Formula & Space group & Case & Functional & Result \\
\hline
HfGeS$_2$ & R$\bar{3}$m & at the lattice parameters of HfSnS$_2$ & DFT-r2SCAN & mean NN distance 2.628 Å; average distance from the Ge site to its 2 nearest neighbors 2.858 Å \\
InGaAlAs3 & P3m1 & +3% uniaxial strain along [0001], other dimensions held & DFT-r2SCAN & mean NN distance 2.519 Å; shortest In–X distance (X in the first shell) 2.600 Å; maximum first-shell In–neighbour separation r$_{max}$ 2.692 Å \\
Ta$_2$O$_5$ & Cmmm & +1.8% [100]/[010] shear strain & DFT-PBEsol & mean NN distance 1.930 Å; shortest Ta–X distance (X in the first shell) 1.900 Å; maximum first-shell Ta–neighbour separation r$_{max}$ 2.195 Å \\
Al$_2$GaInP$_2$Sb$_2$ & P2 & biaxially strained by +2.4% in the (001) plane, cell otherwise fixed & DFT-HSE06 & mean NN distance 2.538 Å; shortest In–X distance (X in the first shell) 2.621 Å; maximum first-shell In–neighbour separation r$_{max}$ 2.778 Å \\
c-In$_2$O$_3$ & - & biaxially strained by +2.4% in the (001) plane, cell otherwise fixed & DFT-r2SCAN & mean NN distance 2.176 Å; shortest In–X distance (X in the first shell) 2.170 Å; maximum first-shell In–neighbour separation r$_{max}$ 2.258 Å \\
GaNi$_2$Zr$_2$ & Cmmm & at the lattice parameters of Ti$_2$Ni$_2$Ga & DFT-r2SCAN & mean NN distance 2.449 Å; average distance from the Zr site to its 13 nearest neighbors 2.766 Å \\
Zn$_4$Se$_3$Te & Pmm2 & +1.8% [100]/[001] shear strain & r²SCAN+rVV10 & mean NN distance 2.528 Å; shortest Te–X distance (X in the first shell) 2.663 Å; maximum first-shell Te–neighbour separation r$_{max}$ 2.674 Å \\
LiPt$_2$Y & I4/mmm & at the lattice parameters of YPt$_2$Cu & DFT-r2SCAN & mean NN distance 2.863 Å; average distance from the Li site to its 12 nearest neighbors 2.883 Å \\
CuNiLaCa & Amm2 & -4.5% strain along [001], no Poisson relaxation & DFT-r2SCAN & mean NN distance 2.741 Å; shortest Ni–X distance (X in the first shell) 2.507 Å; maximum first-shell Ni–neighbour separation r$_{max}$ 2.507 Å \\
TiRuRhMg & F-43m & on the lattice of TiRuRhIn & DFT-r2SCAN & mean NN distance 2.712 Å; average distance from the Mg site to its 8 nearest neighbors 2.712 Å \\
AlWS$_4$ & Cmmm & +1.8% [100]/[001] shear strain & DFT-PBEsol & mean NN distance 2.338 Å; shortest S–X distance (X in the first shell) 2.296 Å; maximum first-shell S–neighbour separation r$_{max}$ 2.494 Å \\
PbSiO$_4$ & Cmmm & at the lattice parameters of SnSiO$_4$ & DFT-r2SCAN & mean NN distance 1.800 Å; average distance from the Pb site to its 6 nearest neighbors 2.073 Å \\
MoSiB$_4$ & P6/mmm & at the lattice parameters of MoAlB$_4$ & DFT-r2SCAN & mean NN distance 1.944 Å; average distance from the Si site to its 12 nearest neighbors 2.388 Å \\
MgGeS$_2$ & P6$_3$mc & at the lattice parameters of MgSnS$_2$ & r²SCAN+rVV10 & mean NN distance 2.498 Å; average distance from the Ge site to its 3 nearest neighbors 2.587 Å \\
LaCuSb & P63mc & on the lattice of LaPtSb & DFT-r2SCAN & mean NN distance 2.888 Å; average distance from the Cu site to its 3 nearest neighbors 2.642 Å \\
Ag2PdSn & Amm2 & on the lattice of Ag2InSn & DFT-PBEsol & mean NN distance 2.753 Å; average distance from the Pd site to its 7 nearest neighbors 2.950 Å \\
Cd$_2$Sn$_2$As$_2$BiSb & C2 & +2.4% strain along [100], no Poisson relaxation & DFT-r2SCAN & mean NN distance 2.730 Å; shortest Bi–X distance (X in the first shell) 2.906 Å; maximum first-shell Bi–neighbour separation r$_{max}$ 2.912 Å \\
Zn$_3$PbSSe$_3$ & P3m1 & at the lattice parameters of CdZn$_3$SSe$_3$ & DFT-HSE06 & mean NN distance 2.431 Å; average distance from the Pb site to its 4 nearest neighbors 2.840 Å \\
Al$_4$InP$_3$As$_2$ & Imm2 & biaxially strained by -3.6% in the (001) plane, cell otherwise fixed & DFT-HSE06 & mean NN distance 2.344 Å; shortest Al–X distance (X in the first shell) 2.308 Å; maximum first-shell Al–neighbour separation r$_{max}$ 2.402 Å \\
Li2BaSrSb2 & P-3m1 & on the lattice of Li2BaCaSb2 & DFT-r2SCAN & mean NN distance 3.009 Å; average distance from the Sr site to its 12 nearest neighbors 3.335 Å \\
rhombohedral Al$_4$C$_3$ & - & biaxially strained by +1.5% in the (11$\bar{2}$0) plane, cell otherwise fixed & DFT-r2SCAN & mean NN distance 1.980 Å; shortest C–X distance (X in the first shell) 1.937 Å; maximum first-shell C–neighbour separation r$_{max}$ 2.208 Å \\
LaSbO$_4$ & C2/c & at the lattice parameters of LaBiO$_4$ & DFT-r2SCAN & mean NN distance 2.030 Å; average distance from the Sb site to its 6 nearest neighbors 2.086 Å \\
Ga$_2$PdV & P4/mmm & at the lattice parameters of VNiGa$_2$ & DFT-r2SCAN & mean NN distance 2.586 Å; average distance from the Pd site to its 12 nearest neighbors 2.628 Å \\
VRhZn & P4/nmm & -3% biaxial strain in the (001) plane, other dimensions held & DFT-r2SCAN & mean NN distance 2.514 Å; shortest Zn–X distance (X in the first shell) 2.525 Å; maximum first-shell Zn–neighbour separation r$_{max}$ 3.073 Å \\